Simulation summary

monoclinic Ag2SnTe3 [Cc], neutral tin interstitial, 36-atom supercell
functional: HSE06
calculated widest gap near the Fermi level: 0.638 eV
calculated gap between filled and empty levels: 0.638 eV
expt.: undoped Ag2SnTe3 (phase not stated): band gap 0.08 eV (thermal gap, transport)

chalcopyrite AgInSe2 [I-42d], Cr substituting for In, 1 in 8
functional: r2SCAN
substitution energy: 1.0 eV

rhombohedral Na4CdAs2 [R-3m], neutral sodium monovacancy (10-fold site), supercell size: 28 atoms, reference: pure elements
functional: LDA
remark: doubtful: it includes the strain energy of another functional's geometry
formation energy: 1.8 eV

orthorhombic BaMgY2O5 [Immm]
functional: vdW-DF-cx
remark: doubtful
hole mass (harmonic mean over directions): 1.423 m_e

hexagonal Ag3Sn [P6_3/mmc], (0001) surface plane, thickness t = 9.5 Å
functional: LDA
remark: doubtful: it includes the strain energy of another functional's geometry
surface energy: 0.9 J/m2

tetragonal Sn2TiO4 [P4_2/mbc], hafnium on the tin site, 1 out of 8
functional: r2SCAN
net spin moment of the cell: 2 μB
largest spin moment on one atom: 0.390 μB

tetragonal CaLa2In9 [P4/mmm], neutral lanthanum monovacancy, supercell size: 24 atoms, reference: pure elements
functional: PBEsol
remark: doubtful
formation energy: 2.9 eV

La2Au [Pnma], Cu substituting for Au, 1 in 8
functional: PBEsol
substitution energy: 1.4 eV

Y2Cu6Al [P-3m1]
functional: r²SCAN+SOC
density of states within about 0.4 eV of the Fermi level: 0.463 states/eV per atom

Cd4Mg3ZnS2Te6 [Cm]
functional: HSE06
remark: doubtful: it includes the strain energy of another functional's geometry
energy of mixing from Cd2Zn2STe3 and Cd2Mg2STe3 in the P3m1 structure: -18.87 meV/atom

tetragonal Co2AlSi [P4/mmm], (110) surface plane, thickness t = 3.8 Å
functional: SCAN+rVV10
density of states within about 0.2 eV of the Fermi level: 0.305 states/eV per atom
spin polarisation near the Fermi level: 7.20 %
largest spin moment on one atom: 1.093 μB

TiV2WN2 [Imm2], (100) surface, 7.9 Å film
functional: r²SCAN+SOC
density of states within about 0.2 eV of the Fermi level: 0.675 states/eV per atom

orthorhombic Pb2O3 [Pnma], (001) surface plane, thickness t = 11.7 Å
functional: HSE06
remark: doubtful: the cells may differ in a second way, such as a distortion that only some of them made, so their differences needn't come from the stated change
electron affinity: 3.5 eV

rhombohedral MgBi2Te4 [R-3m], 2D slab, 1 monolayer
functional: HSE06+D3
electron affinity: 3.9 eV

tetragonal PtNi12Sb3 [P4/mmm], zinc on the nickel site (site 5 of 5), 8.33% Zn doping
functional: HSE12s+SOC
density of states within about 0.4 eV of the Fermi level: 0.469 states/eV per atom

stannite Cu2CdGeTe4, titanium on the cadmium site, 1 out of 5
functional: r2SCAN
remark: doubtful: the k-mesh, or the interpolation on it, may be too coarse
mean distance from the doped site to its 4 nearest neighbours: 2.709 Å

tetragonal MgTiNi2Sb2 [I-42d]
functional: PBEsol
elastic constant C13: 69.39 GPa
elastic constant C33: 212.2 GPa
elastic constant C44: 71.26 GPa
Poisson's ratio (Hill average): 0.250

Ba2BiSbO6 [R-3]
functional: DSH
calculated widest gap near the Fermi level: 3.542 eV
calculated gap between filled and empty levels: 3.542 eV

Hg5Se2Te3 [I-4m2], (100) surface, 4.5 Å film
functional: r2SCAN
calculated smallest direct gap: 1.255 eV

triclinic Mg2Hg4S2Te3Se [P1]
functional: r2SCAN
shear modulus (Hill average): 14.62 GPa
Young's modulus (Hill average): 39.57 GPa
energy of mixing from MgHg2STe2 and MgHg2SSe2 in the Cm structure: -3.109 meV/atom
Poisson's ratio (Hill average): 0.354
longitudinal speed of sound in a polycrystal: 3.197 km/s
transverse speed of sound in a polycrystal: 1.522 km/s

monoclinic ScCu9In2 [C2/m], neutral copper-on-indium antisite defect, supercell size: 36 atoms, reference: pure elements
functional: LDA
remark: doubtful: it includes the strain energy of another functional's geometry
formation energy: 1.0 eV

trigonal Sn2Ag3AuIn2Bi2 [P3m1]
functional: r2SCAN
density of states within about 0.4 eV of the Fermi level: 0.377 states/eV per atom

Pd4AuZn5 [P4/mmm], (110) surface, 4.1 Å film
functional: HSE06
work function: 4.5 eV

Ba2InO4 [I4/mmm], (001) surface, 19.8 Å film
functional: SG4
calculated band gap: 0.0 eV